First-principles data

At the HSE06+D3(BJ) level, a neutral V interstitial in NbVI6 (P-31m) (24-atom cell) (remark: doubtful: the run may have ended in a false, metastable or unconverged electronic or spin state) shows a calculated E_LUMO − E_HOMO of 0.000 eV. At the DSH level, a neutral vacancy on the cadmium sublattice in pyrite-type cadmium peroxide (24-atom supercell) shows a calculated E_LUMO − E_HOMO of 0.000 eV.